Crystal  Space group  System  Theory  Remark  Result
AsSeCl  P63mc  sheet, 1 layer  DFT-LDA  doubtful  ionization potential (IP) 6.76 eV
WAl5  P6322  Cr substituting for W, 1 in 6  HSE06 hybrid DFT  -  D(E) averaged from about 0.4 eV below to about 0.4 eV above E_F 0.157 states/eV per atom
Y3Ag2Al  P-3m1  -  r2SCAN+SOC  -  volume 23.8 Å3/atom
La3CoSn  Pm-3m, cubic  -  DFT (PBEsol)  -  cell length a 5.209 Å
Sn2HfSiO6  R3  sheet, 1 layer  r2SCAN+rVV10  -  E_f -2.45 eV per atom
Sc6PtSe2  P-62m  -  MS-B86bl  doubtful: it includes the strain energy of another functional's geometry  E_f -0.97 eV per atom
Sr4Mg2Bi3P  Cm, monoclinic  -  DFT (PBEsol)  -  m_e* 0.09 m0
NiCu2Sn4(010) surface  C2/m, monoclinic  thickness t = 10.3 Å  HSE12  doubtful: it includes the strain energy of another functional's geometry  surface formation energy 0.88 J m-2
Ba4BiI5  Immm, orthorhombic  neutral V(Ba) (7-fold site), 30-atom supercell, referenced to the pure elements  HSE06 hybrid DFT  doubtful: it includes the strain energy of another functional's geometry  E_form 4.40 eV
SrB6  Pm-3m, cubic  Ca(Sr), 1 in every 8 substituted  r2SCAN meta-GGA  -  substitutional energy 0.38 eV
Sn3Si4Ge7  Imm2, orthorhombic  neutral V(Sn) (site 3 of 3), 28-atom supercell, referenced to the pure elements  r2SCAN meta-GGA  -  E_form 2.79 eV
CaP3  C2/m, monoclinic  -  DFT (PBEsol)  -  volume 19.2 Å3/atom